Task: estimate the AM05 result for SbAl<sub>4</sub>BAs<sub>6</sub> (P3m1, #156).
Answer: density of states within about 0.4 eV of the Fermi energy 0.331 states/eV per atom

Q: What does rVV10 give for Nb4Se3S5 (Cm) (Cm order with 58% unlike pairs)?
A: The density of states within about 0.4 eV of the Fermi energy is 0.565 states/eV per atom.

Task: estimate the LAK result for Sn<sub>3</sub>Si<sub>3</sub>C<sub>4</sub>Ge<sub>2</sub> (Cm, #8) ((001)-plane biaxial strain: +0.8%).
Answer: density of states within about 0.4 eV of the Fermi energy 0.090 states/eV per atom

Q: What does r2SCAN give for Cu<sub>2</sub>Ag<sub>2</sub>O<sub>3</sub> (I4<sub>1</sub>/amd, #141) (at a pressure of 6 GPa) (remark: doubtful)?
A: The density of states within about 0.4 eV of the Fermi energy is 0.134 states/eV per atom and the largest on-site spin moment is 0.608 Bohr magnetons.

Task: estimate the r2SCAN result for MnBSbO (Pmc21) (on the lattice of MnBAsO).
Answer: density of states within about 0.4 eV of the Fermi energy 0.202 states/eV per atom and largest on-site spin moment 3.633 Bohr magnetons

Q: What does r2SCAN+D3(BJ) give for SnSc<sub>3</sub>C<sub>2</sub> (P6<sub>3</sub>/mmc, #194)?
A: The density of states within about 0.4 eV of the Fermi energy is 0.549 states/eV per atom.

Task: estimate the r2SCAN result for Au<sub>3</sub>FeF<sub>7</sub> (Cmmm, #65).
Answer: density of states within about 0.4 eV of the Fermi energy 0.307 states/eV per atom, spin polarization near E<sub>F</sub> -4.58 % and largest on-site spin moment 4.271 Bohr magnetons

Task: estimate the PBEsol result for Au<sub>7</sub>PdCu (P-31c, #163).
Answer: density of states within about 0.4 eV of the Fermi energy 0.337 states/eV per atom

Q: What does r2SCAN give for Ti5Co6Cu (Immm) (-3% uniaxial strain along [001])?
A: The density of states within about 0.4 eV of the Fermi energy is 0.755 states/eV per atom, the strain energy is 4.675 meV per atom and the tension-positive uniaxial stress is -4.569 GPa.

Q: What does AM05 give for ZrHfSbAs (P-3m1, #164)?
A: The density of states within about 0.4 eV of the Fermi energy is 0.295 states/eV per atom.

Task: estimate the PBEsol result for Cd<sub>2</sub>Hg<sub>5</sub>Te<sub>7</sub> (R-3m, #166) (lattice fixed to that of Hg<sub>5</sub>Zn<sub>2</sub>Te<sub>7</sub>) (remark: doubtful).
Answer: density of states within about 0.4 eV of the Fermi energy 0.449 states/eV per atom

Task: estimate the HSE06+D3(BJ) result for MoWZr2S8 (P3m1).
Answer: density of states within about 0.4 eV of the Fermi energy 0.155 states/eV per atom

Task: estimate the rev-vdW-DF2 result for V<sub>3</sub>TiS<sub>2</sub>Se<sub>4</sub>Te<sub>2</sub> (P3m1, #156).
Answer: density of states within about 0.4 eV of the Fermi energy 0.677 states/eV per atom, spin polarization near E<sub>F</sub> -13.67 % and largest on-site spin moment 0.869 Bohr magnetons

Q: What does LDA give for HfVNi4 (Pmmn)?
A: The density of states within about 0.4 eV of the Fermi energy is 0.699 states/eV per atom.

Q: What does LDA (VWN) give for Heusler GaNi<sub>2</sub>Fe (two-up, two-down spin sequence)?
A: The density of states within about 0.4 eV of the Fermi energy is 1.142 states/eV per atom, the largest on-site spin moment is 2.627 Bohr magnetons and the total energy with respect to the ferromagnetically initialised state is 80.55 meV per Fe atom.

Task: estimate the r2SCAN+rVV10 result for Al<sub>8</sub>Pt<sub>4</sub>IrCo (C2/m, #12) ((010)-plane biaxial strain: -0.8%).
Answer: density of states within about 0.4 eV of the Fermi energy 0.170 states/eV per atom

Q: What does r2SCAN-L give for Ge<sub>3</sub>Si<sub>2</sub>C (P3m1, #156) (ε_[0001] = +3%, uniaxial)?
A: The density of states within about 0.4 eV of the Fermi energy is 0.139 states/eV per atom.

Task: estimate the HSE06 result for CuCaSrO<sub>2</sub>F<sub>2</sub> (Cmcm, #63).
Answer: density of states within about 0.4 eV of the Fermi energy 0.084 states/eV per atom

Q: What does BLYP give for CrZn12 (Im-3) (remark: not the ground state)?
A: The density of states within about 0.4 eV of the Fermi energy is 0.400 states/eV per atom, the spin polarization near E<sub>F</sub> is 0.55 % and the largest on-site spin moment is 2.728 Bohr magnetons.

Task: estimate the HSE06 result for In<sub>2</sub>Ni<sub>5</sub> (Cccm, #66) (biaxially strained by +3% in the (001) plane, cell otherwise fixed).
Answer: density of states within about 0.4 eV of the Fermi energy 0.492 states/eV per atom, strain energy 23.46 meV per atom and average in-plane stress (σ<sub>xx</sub> + σ<sub>yy</sub>)/2 (tensile > 0) 8.579 GPa

Task: estimate the BEEF-vdW result for Ca3Fe2O4Cl2 (I4/mmm).
Answer: density of states within about 0.4 eV of the Fermi energy 0.326 states/eV per atom, spin polarization near E<sub>F</sub> -63.11 % and largest on-site spin moment 3.049 Bohr magnetons

Task: estimate the r2SCAN result for Co<sub>2</sub>TiZr<sub>2</sub>Si<sub>3</sub> (Cmc2<sub>1</sub>, #36) ((001)-plane biaxial strain: +1%).
Answer: density of states within about 0.4 eV of the Fermi energy 0.740 states/eV per atom, strain energy 3.244 meV per atom and average in-plane stress (σ<sub>xx</sub> + σ<sub>yy</sub>)/2 (tensile > 0) 3.475 GPa

Q: What does rev-vdW-DF2 give for Cu<sub>4</sub>PdAg<sub>3</sub>Hf<sub>4</sub> (Fmm2, #42)?
A: The density of states within about 0.4 eV of the Fermi energy is 0.454 states/eV per atom.

Q: What does HSE06 give for Ag<sub>3</sub>ZnCu<sub>2</sub>La<sub>6</sub> (I4mm, #107) (lattice fixed to that of Y<sub>6</sub>Cu<sub>2</sub>ZnAg<sub>3</sub>)?
A: The density of states within about 0.4 eV of the Fermi energy is 0.770 states/eV per atom.